First-principles data

1. SnSc3Li3Ge2 (P-62m): r2SCAN wavelength of the dip in R(λ) 410 nm, minimum reflectance of the dip 46 %
2. ScCo2KCl8 (C2/m): r2SCAN+U+rVV10 hole mass along the b-axis 7.0 m_0, c-axis hole mass mh,c 12 m_0